Calculated properties

compound & space group & method & result \\
\hline
tantalum monoboride (TaB) & Pnma, No. 62 & DFT-PBEsol & elastic Debye temperature 585.3 K \\
KNaMnH6 & I-4m2, No. 119 & HSE06+SOC & magnetic moment 0.33 μB/atom \\